DFT results

Compound, Space group, Case, Method, Result
CaYC4, "Cmmm, No. 65", "ε_[001] = +2%, uniaxial", PET-MAD-S 1.6 (machine-learned potential), average volume per atom 15 Å^3/atom
Ag2Ga2SSe3, C2, -, GGA-PBEsol, average volume per atom 23 Å^3/atom
PbSe2, I4/mcm, -0.75% biaxial strain in the (001) plane, r²SCAN, average volume per atom 27 Å^3/atom
Ti5ZnAl4, "P4/mmm, No. 123", -, r²SCAN, "ab-plane electron-phonon resistivity at room temperature 20.64 μΩ·cm; ρc (phonon-limited, 300 K) 54.32 μΩ·cm; electron-phonon interaction constant lambda 0.438; electronic MFP λe (T = 300 K) 4.497 nm"